First-principles data

With HSE06+D3, we obtain for ScSb3Se4TeS [Pm] (at 4.5 GPa) a computed smallest direct gap of 0.775 eV.
Calculations on SrPdF6 [R-3] with GLLB-SC yield a computed smallest direct gap of 4.146 eV.
With HSE06, we obtain for MoTaSi2C4 [P3m1, #156] (P3m1 order with 30% unlike pairs) (remark: doubtful: it includes the strain energy of another functional's geometry) an energy relative to the P3m1 order with 20% unlike pairs of 64.32 meV/atom.
Calculations on In4Bi [P-3m1] (+3.6% shear strain between [0001] and [11-20]) with r²SCAN+D3(BJ) yield a reflectance at 589 nm of 85.47 %, a refractive index at 589 nm of 1.653, an extinction coefficient at 589 nm of 6.202, a refractive index at 193 nm of 0.162 and an extinction coefficient at 193 nm of 1.903.
Calculations on ReRb2CsO4 [P-421m, #113] with SevenNet-0 (machine-learned potential) yield a highest zone-centre vibration of the computed cell of 741.5 cm⁻¹ and an energy relative to the I-4 order of -7.159 meV/atom.
Calculations on hafnium tungstate [P-3m1, #164] (-2% biaxial strain in the (0001) plane) with LDA yield a computed band gap of 3.40 eV.
Calculations on IrUSi2 [Immm, #71] with PBEsol yield a net moment of 0.37 μB per atom.
Calculations on Ni3ZrGe2Si2 [Pm, #6] with HSE06 yield a density of states within about 0.2 eV of the Fermi level of 0.258 states/eV per atom, a shear modulus (Hill average) of 53.08 GPa, a Young's modulus (Hill average) of 139.9 GPa, a Poisson's ratio (Hill average) of 0.318, a longitudinal speed of sound in a polycrystal of 5.386 km/s and a transverse speed of sound in a polycrystal of 2.784 km/s.
Calculations on CZTS [I-4, #82] (+0.8% biaxial strain in the (110) plane) with r²SCAN yield an energy relative to the unstrained cell of 1.024 meV/atom and a mean in-plane stress, positive in tension of 1.106 GPa.
With PBEsol, we obtain for MoZnN2 [P-3m1, #164] a density of states within about 0.4 eV of the Fermi level of 0.340 states/eV per atom and an energy relative to the P63/mmc order of 299.0 meV/atom.
Calculations on magnesium sesquicarbide [Pnnm, #58] with r²SCAN yield a mean electron mass of 0.46 electron masses.
Calculations on SnGa3Zn4Sr2 [P-4m2, #115] (at 4 GPa) with PBEsol yield a computed band gap of 0.00 eV.